amorphous InGaZnO<sub>4</sub> with a low mass density of 5.24 g cm⁻³, Zn atom (bonded to 4 O; 3.52 Å from the defect) at an O vacancy holding one H (charge +1; as H on metal; the missing O was bonded to 1 In, 2 Ga and 1 Zn; nearest metals Ga at 2.0 Å, Ga at 2.0 Å, Zn at 2.1 Å, In at 2.4 Å and Zn at 3.7 Å)
functional: r²SCAN
remark: not checked against measurements; a learned potential made the glass; the structure isn't a minimum in HSE06; without the cell's charged background, about 0.2 eV higher per unit of positive charge; with the core hole its sign may differ
initial-state Zn 1s binding-energy shift (relative to its element's mean in the defect-free film): 0.00 eV
initial-state Zn 1s binding-energy shift (relative to the same atom without the defect): 0.17 eV